According to LC-ωPBE, a near-interface Si dangling bond with three C back-bonds at SiO2/4H-SiC(11-20) (0.8 Å into the 4H-SiC from interface 2, total charge 0, reaction: Si• + H2 → Si-H + H) (remark: one path at one site in one model; the H2 is bound to the site; the same calculation in HSE06 missed its lab check) has a forward barrier height of 0.06 eV, a reverse energy barrier of 0.11 eV and a reaction energy of -0.05 eV. According to HISS, a regular O atom near the interface of amorphous Al2O3 on ZnO(11-20) (1.7 Å into the amorphous Al2O3 from interface 1, total charge +1, reaction: O-H → H on another O, sought towards the channel's middle) (remark: one path at one site in one model; not checked against measurements) has a forward barrier height of 0.26 eV, a reverse energy barrier of 0.12 eV and a reaction energy of 0.14 eV. At the HISS level, near-interfacial V_O in an amorphous SiO2/InGaZnO4 bilayer, both layers amorphous (3.3 Å into the amorphous InGaZnO4 from interface 1, total charge +2, reaction: H in the O vacancy + H on a nearby anion → the vacancy + H2) (remark: one path at one site in one model; not checked against measurements) shows a forward barrier height of 1.52 eV, a reverse energy barrier of 0.38 eV and a reaction energy of 1.14 eV. According to DFT-HSE06, a regular Si-O bond near the interface of SiO2 on Si0.5Ge0.5(001) strained to Si (0.6 Å into the Si0.5Ge0.5 from interface 1, total charge 0, reaction: Si-O + H2 → Si-H + H-O) (remark: one path at one site in one model; the reactants have a lower arrangement; not checked against measurements) has a forward barrier height of 2.24 eV and a reaction energy of 1.49 eV. According to DFT-r2SCAN, an N vacancy near the heterointerface of Al0.25Ga0.75N grown pseudomorphically on GaN(0001) (1.0 Å into the Al0.25Ga0.75N from interface 1, the Ga face, (0001), of GaN against Al0.25Ga0.75N, total charge +2, reaction: H in the N vacancy → the vacancy + H on a nearby anion) (remark: one path at one site in one model; not checked against measurements) has a forward barrier height of 2.29 eV. According to HISS, an N dangling bond bonded to two Si, close to the interface of Si3N4 on (001) Si (1.6 Å into the amorphous Si3N4 from interface 1, total charge 0, reaction: N-H + H′2 → N-H′ + HH′) (remark: one path at one site in one model; an end point may not be fully relaxed; more than one step, with one saddle converged; not checked against measurements) has a forward barrier height of 2.46 eV and a reverse energy barrier of 2.46 eV. At the DFT-r2SCAN level, near-interface regular oxygen atom, a-Al2O3 on a-In3GaZn2O8 (2.1 Å into the amorphous Al2O3 from interface 2, total charge +1, reaction: O-H → H on another O, sought towards the channel's middle) (remark: one path at one site in one model; not checked against measurements) shows a forward barrier height of 0.79 eV, a reverse energy barrier of 0.28 eV and a reaction energy of 0.51 eV. At the RPBE level, a threefold-coordinated Si atom with one dangling bond and three Si neighbours, near the interface between Si2N2O and Si(001) (1.0 Å into the Si from interface 2, total charge 0, reaction: Si-H + H′2 → Si-H′ + HH′) (remark: one path at one site in one model; the same calculation in HSE06 missed its lab check) shows a forward barrier height of 1.70 eV, a reverse energy barrier of 1.70 eV and a reaction energy of 0.00 eV.